First-principles data

| crystal | space group | system | functional | remark | result |
|---|---|---|---|---|---|
| ZrSSe | - | 2D slab | r2SCAN | doubtful | electron affinity 5.11 eV |
| Ca5As3H | P63/mcm | - | PBEsol | - | electron effective mass m* 0.90 m_0 |
| MoO₃ | - | 2D slab, +1.5% biaxial strain in its plane | PBEsol | - | hole conductivity effective mass (directional harmonic mean) 1.217 m_0; ΔE vs. the undeformed cell 3.173 meV/atom |
| monoclinic Hf₃Zr₃N₄ | Cm, No. 8 | - | PBE | doubtful: it includes the strain energy of another functional's geometry | ΔEf -1.51 eV per atom |
| tetragonal PbRu₂SnO₆ | P4/mmm, No. 123 | - | PBE | - | electronic DOS in a window of about ±0.2 eV centered on the Fermi energy 0.522 states/eV per atom; spin polarization ratio near the Fermi energy -6.63 %; highest spin moment of any atom 0.819 Bohr magnetons |
| CsFeS2 | Immm | +3% biaxial strain in the (001) plane | PBEsol | - | highest spin moment of any atom 2.837 Bohr magnetons |
| trigonal MgZn₅O₆ | P3m1, No. 156 | +1.6% biaxial strain in the (10-10) plane, other dimensions held | PBE | doubtful: the differences between the cells may be largely numerical noise or rounding | hole conductivity effective mass (directional harmonic mean) 0.570 m_0 |
| gahnite (ZnAl₂O₄) | - | +1.2% biaxial strain in the (001) plane | r2SCAN | doubtful | hole conductivity effective mass (directional harmonic mean) 0.943 m_0 |
| tetragonal LiBiO₂ | P4mm, No. 99 | - | rev-vdW-DF2 | doubtful: the cell is unstable against strain in DFT | stiffness matrix element C11 107.6 GPa; stiffness matrix element C12 123.8 GPa; stiffness matrix element C13 12.46 GPa; stiffness matrix element C33 43.79 GPa; stiffness matrix element C44 6.63 GPa |
| BiAlO3 | R3m | -2% biaxial strain in the (0001) plane | PBE | - | electron effective mass m* 0.31 m_0 |
| orthorhombic RuWO₅ | Amm2, No. 38 | - | CHGNet 0.3.0 (machine-learned potential) | - | mean atomic volume 13.5 A^3/atom |
| trigonal MgZn₃S₃Te | P3m1, No. 156 | -1.5% uniaxial strain along [11-20] | MACE-MPA-0 (machine-learned potential) | - | mean atomic volume 23.0 A^3/atom |